Ni$_3$Sn$_4$ intermetallic in C2/m, Ni3Sn4-type structure, axes b < c < a, β = 105°, in shear on (010) along [001], other stresses relaxed by GGA-PBEsol => shear stress (true) at 21% applied shear strain 8.32 GPa, shear stress (true) at 22.8% applied shear strain 8.23 GPa, shear stress (true) at 24.5% applied shear strain 7.94 GPa
Ag in Fm-3m, shear plane (111), shear direction [1-10], remaining stresses zero by r2SCAN meta-GGA (remark: so low a stress is rough, and there may be a later peak) => shear stress (true) at 1.4% applied shear strain 0.25 GPa, shear stress (true) at 3.5% applied shear strain 0.62 GPa, shear stress (true) at 7% applied shear strain 1.16 GPa, shear stress (true) at 10.5% applied shear strain 1.44 GPa, shear stress (true) at 12.2% applied shear strain 1.49 GPa, shear stress (true) at 14% applied shear strain 1.48 GPa
NbN in Fm-3m, in shear on (001) along [100], other stresses relaxed by GGA-PBEsol (remark: in r2SCAN the structure is unstable, or nearly so, even before it's strained) => shear stress (true) at 1.4% applied shear strain 1.00 GPa, shear stress (true) at 3.5% applied shear strain 2.81 GPa, shear stress (true) at 7% applied shear strain 5.75 GPa, shear stress (true) at 8.8% applied shear strain 6.83 GPa, shear stress (true) at 10.5% applied shear strain 7.80 GPa, shear stress (true) at 11.4% applied shear strain 8.02 GPa
NaCl in Fm-3m, in shear on (111) along [11-2], other stresses relaxed by r2SCAN meta-GGA (remark: past the first instability in r2SCAN) => shear stress (true) at 28% applied shear strain 4.63 GPa, shear stress (true) at 31.5% applied shear strain 4.88 GPa, shear stress (true) at 35% applied shear strain 5.06 GPa, shear stress (true) at 38.5% applied shear strain 5.18 GPa, shear stress (true) at 42% applied shear strain 5.21 GPa, shear stress (true) at 45.5% applied shear strain 5.15 GPa
WS2 in P63/mmc, 2H polytype, in shear on (0001) along [2-1-10], other stresses relaxed by optB88-vdW => shear stress (true) at 1.4% applied shear strain 0.19 GPa, shear stress (true) at 3.5% applied shear strain 0.43 GPa, shear stress (true) at 5.2% applied shear strain 0.53 GPa, shear stress (true) at 6.1% applied shear strain 0.56 GPa, shear stress (true) at 6.5% applied shear strain 0.56 GPa, shear stress (true) at 7% applied shear strain 0.56 GPa
IrO$_2$ (iridium oxide) in P4$_2$/mnm, rutile-type structure, shear on (001) along [010], other stresses relaxed by GGA-PBEsol => shear stress (true) at 35.9% applied shear strain 34.8 GPa, shear stress (true) at 36.8% applied shear strain 31.2 GPa, shear stress (true) at 38.5% applied shear strain 28.0 GPa
Ag$_3$Sn intermetallic in Pmmn, D0ₐ-type (b < c < a), shear on the (010) plane in the [100] direction, all other stresses relaxed to zero by r2SCAN meta-GGA => shear stress (true) at 12.1% applied shear strain 2.66 GPa, shear stress (true) at 14% applied shear strain 2.59 GPa, shear stress (true) at 17.5% applied shear strain 2.38 GPa
Ga$_2$O$_3$ (gallium oxide) in R-3c, α-Al2O3 structure type, shear plane (0001), shear direction [-1100], other σ$_{ij}$ = 0 by r2SCAN meta-GGA => shear stress (true) at 1.4% applied shear strain 1.21 GPa, shear stress (true) at 3.5% applied shear strain 2.98 GPa, shear stress (true) at 7% applied shear strain 5.87 GPa, shear stress (true) at 10.5% applied shear strain 8.49 GPa, shear stress (true) at 14% applied shear strain 10.7 GPa
CoSi in P213, B20 structure, in shear on (001) along [110], other stresses relaxed by RPBE => shear stress (true) at 21% applied shear strain 19.0 GPa, shear stress (true) at 24.5% applied shear strain 19.8 GPa, shear stress (true) at 24.9% applied shear strain 19.8 GPa
ZrSi$_2$ (zirconium silicide) in Cmcm, C49 phase (c < a < b setting), (010)[100] shear, remaining stress components relaxed to zero by RPBE => shear stress (true) at 19.2% applied shear strain 13.7 GPa, shear stress (true) at 21% applied shear strain 12.9 GPa
AlAs (aluminum arsenide) in F-43m, sheared along [11-2] on the (111) plane with hydrostatic pressure held at 4 GPa, remaining stresses relaxed, stress and strain referenced to the hydrostatically compressed crystal by GGA-PBEsol => shear stress (true) at 1.4% applied shear strain 0.43 GPa, shear stress (true) at 3.5% applied shear strain 1.01 GPa, shear stress (true) at 7% applied shear strain 1.86 GPa, shear stress (true) at 10.5% applied shear strain 2.55 GPa, shear stress (true) at 14% applied shear strain 3.08 GPa, shear stress (true) at 17.5% applied shear strain 3.49 GPa
CoSi2 in Fm-3m, fluorite-type structure, in shear on (110) along [1-10], other stresses relaxed by RPBE => shear stress (true) at 1.4% applied shear strain 0.59 GPa, shear stress (true) at 3.5% applied shear strain 1.46 GPa, shear stress (true) at 7% applied shear strain 2.93 GPa, shear stress (true) at 10.5% applied shear strain 4.48 GPa, shear stress (true) at 14% applied shear strain 6.02 GPa, shear stress (true) at 17.5% applied shear strain 7.56 GPa
Ru in Fm-3m, in shear on (001) along [100], other stresses relaxed by GGA-PBEsol => shear stress (true) at 1.4% applied shear strain 3.69 GPa, shear stress (true) at 3.5% applied shear strain 9.24 GPa
IrSi (iridium silicide) in Pnma, structure type MnP, b < a < c, shear plane (101), shear direction [010], all other σ$_{ij}$ = 0 by RPBE => shear stress (true) at 1.4% applied shear strain 1.40 GPa, shear stress (true) at 3.5% applied shear strain 3.45 GPa, shear stress (true) at 7% applied shear strain 6.48 GPa, shear stress (true) at 10.5% applied shear strain 8.55 GPa, shear stress (true) at 14% applied shear strain 9.60 GPa
InN (indium nitride) in P6$_3$mc, B4 structure, fully relaxed (pure) shear in the (10-10)[-12-10] system by RPBE => shear stress (true) at 21% applied shear strain 8.56 GPa, shear stress (true) at 24.5% applied shear strain 8.95 GPa, shear stress (true) at 28% applied shear strain 8.88 GPa, shear stress (true) at 31.5% applied shear strain 8.11 GPa
TaC (tantalum carbide) in Fm-3m, shear plane (001), shear direction [110], remaining stresses zero by RPBE (remark: past the first instability in r2SCAN) => shear stress (true) at 21% applied shear strain 31.7 GPa, shear stress (true) at 24.5% applied shear strain 33.7 GPa, shear stress (true) at 25.7% applied shear strain 33.8 GPa, shear stress (true) at 28% applied shear strain 33.3 GPa, shear stress (true) at 31.5% applied shear strain 30.8 GPa
Rh in Fm-3m, shear plane (001), shear direction [110], remaining stresses zero by GGA-PBEsol => shear stress (true) at 1.4% applied shear strain 2.99 GPa, shear stress (true) at 3.5% applied shear strain 7.37 GPa, shear stress (true) at 7% applied shear strain 14.1 GPa, shear stress (true) at 10.5% applied shear strain 19.7 GPa
Ti$_5$Si$_3$ (titanium silicide) in P6$_3$/mcm, Mn$_5$Si$_3$-type crystal, [2-1-10] shear loading on (01-10), cell otherwise free to relax by GGA-PBEsol => shear stress (true) at 21% applied shear strain 18.3 GPa, shear stress (true) at 24.5% applied shear strain 20.4 GPa, shear stress (true) at 28% applied shear strain 21.6 GPa, shear stress (true) at 28.9% applied shear strain 21.6 GPa, shear stress (true) at 29.3% applied shear strain 21.6 GPa, shear stress (true) at 29.8% applied shear strain 21.4 GPa
MgAl$_2$O$_4$ (magnesium aluminum oxide) in Fd-3m, spinel structure, sheared along [1-10] on (111), with the other stress components free to relax by RPBE => shear stress (true) at 1.4% applied shear strain 0.95 GPa, shear stress (true) at 3.5% applied shear strain 2.36 GPa, shear stress (true) at 7% applied shear strain 4.59 GPa, shear stress (true) at 10.5% applied shear strain 6.58 GPa, shear stress (true) at 14% applied shear strain 8.25 GPa, shear stress (true) at 17.5% applied shear strain 9.57 GPa
MoSi$_2$ (molybdenum silicide) in P6$_2$22, C40, [01-10](0001) shear, all other σ$_{ij}$ = 0 by r2SCAN meta-GGA (remark: treated as a metal, though r2SCAN gives it a small gap) => shear stress (true) at 1.4% applied shear strain 2.19 GPa, shear stress (true) at 3.5% applied shear strain 5.46 GPa, shear stress (true) at 7% applied shear strain 10.8 GPa, shear stress (true) at 10.5% applied shear strain 15.9 GPa, shear stress (true) at 14% applied shear strain 20.5 GPa, shear stress (true) at 17.5% applied shear strain 24.5 GPa
AlP in F-43m, in shear on (111) along [11-2], other stresses relaxed by GGA-PBEsol => shear stress (true) at 21% applied shear strain 4.92 GPa, shear stress (true) at 24.5% applied shear strain 5.28 GPa, shear stress (true) at 28% applied shear strain 5.54 GPa, shear stress (true) at 31.5% applied shear strain 5.61 GPa, shear stress (true) at 35% applied shear strain 5.59 GPa, shear stress (true) at 38.5% applied shear strain 5.49 GPa
PtAl$_2$ intermetallic in Fm-3m, fluorite-type structure, at 8 GPa hydrostatic pressure, shear on (001) along [110] with other stresses relaxed, stress and strain relative to the pressurized state by GGA-PBEsol => shear stress (true) at 1.4% applied shear strain 0.68 GPa, shear stress (true) at 3.5% applied shear strain 1.59 GPa, shear stress (true) at 7% applied shear strain 3.20 GPa
MoP (molybdenum phosphide) in P-6m2, WC-type crystal, [2-1-10] shear loading on (0001), cell otherwise free to relax by r2SCAN meta-GGA (remark: past the first instability in r2SCAN) => shear stress (true) at 24.5% applied shear strain 27.3 GPa, shear stress (true) at 28% applied shear strain 27.7 GPa, shear stress (true) at 31.5% applied shear strain 27.0 GPa
HfSi2 in Cmcm, C49 structure, axes c < a < b, in shear on (010) along [001], other stresses relaxed by RPBE => shear stress (true) at 1.4% applied shear strain 1.37 GPa, shear stress (true) at 3.5% applied shear strain 3.44 GPa, shear stress (true) at 7% applied shear strain 6.83 GPa, shear stress (true) at 10.5% applied shear strain 9.94 GPa, shear stress (true) at 14% applied shear strain 12.3 GPa, shear stress (true) at 17.5% applied shear strain 13.4 GPa